* TiSi2 on Si(111): r²SCAN with HSE06 band edges barrier height Φ_Bn 0.455 eV, barrier height Φ_Bp 0.664 eV; vs experimental value: TiSi2 on Si: Schottky barrier for electrons = 0.6 eV ((100) face, n-type Si, polycrystalline silicide), Schottky barrier for holes = 0.52 eV (single crystal, p-type, I-V)
* monolayer MoSe2 on Zn(0001): r²SCAN+rVV10 unrelaxed work of separation W_sep 0.447 J/m2, interfacial spacing 3.21 Å, work function Φ of the contact 4.31 eV, change in vacuum level upon adsorption of the 2D material 0.126 eV
* La₂O₂Se (0001)/RbLaO₂ (10-11) interface: r²SCAN+rVV10 with HSE06 band edges VBM of La₂O₂Se relative to RbLaO₂ 1.39 eV, CBM of La₂O₂Se relative to RbLaO₂ -0.0932 eV
* film of fcc Co (100) on CaO (100): r²SCAN+rVV10 shortest interatomic distance across the interface 2.28 Å, interface dipole potential 2.54 eV